Computed values

formula & space group & system & theory & remark & result \\
\hline
GaN & P63mc & Cd on Ga's site at the threading edge (a-type) dislocation, Burgers vector 1/3⟨11-20⟩, line along [0001], glide plane (1-100), core structure: 8 ring, one defect per 10.4 Å of line & HSE06 on r²SCAN geometries & the same calculation in r2SCAN missed its lab check in Si; the clean core has a lower form, which was corrected for & defect–dislocation binding energy for q = -1, positive for attraction 1.99 eV; defect–dislocation binding energy for q = 0, positive for attraction 2.75 eV \\
Ge-H bond cleavage in Ge(GeH$_{3}$)(SiH$_{3}$)$_{2}$-H (SiGe cluster model) by aqueous OH⁻ & - & extra explicit H2O: 3, etchant: 1 mol/L, pathway: direct, no adduct & B3LYP-D4/C-PCM & this method missed its lab check; ωB97M-V's barriers for Ge and SiGe are far above those from measured etch rates & free-energy increase ΔG at 25 °C between the two states identified by ωB97M-V as setting the barrier 134.9 kJ mol⁻¹ \\
rhombohedral yttrium oxyfluoride & - & calcium-on-yttrium substitution (Ca$_{Y}$) & DD-RSH-CAM & - & nearest-neighbour Ca–F distance, charge state +2 2.20 Å; Δr(Ca) from the lattice site, q = +2 0.46 Å; nearest-neighbour Ca–O distance, charge state +1 2.23 Å; Δr(Ca) from the lattice site, q = +1 0.37 Å; nearest-neighbour Ca–O distance, charge state -1 2.37 Å; Δr(Ca) from the lattice site, q = -1 0.05 Å \\
dissociation of adsorbed SiH$_{3}$CH$_{3}$ into SiH$_{2}$CH$_{3}$* and H* on Si-terminated MoSi$_{2}$(112) (tetragonal phase) bearing 2.4 (CH$_{3}$)$_{3}$CN per nm² & - & cell cross-section 1.65 nm^2 & harmonic transition-state theory on r²SCAN+rVV10//rev-vdW-DF2 & the same calculation in rev-vdW-DF2 missed its lab check on clean surfaces' barriers & base-10 logarithm of the forward reaction rate constant in s⁻¹ at 200 °C -1.0; base-10 logarithm of the forward reaction rate constant in s⁻¹ at 300 °C 1.0; base-10 logarithm of the forward reaction rate constant in s⁻¹ at 400 °C 2.4; 300 °C reverse rate constant per site at unit coverages, log10(k/s⁻¹) -4.0; log10 of the unblocked reaction probability per gas-surface encounter at 300 °C (no blocking by the layer) -11.7 \\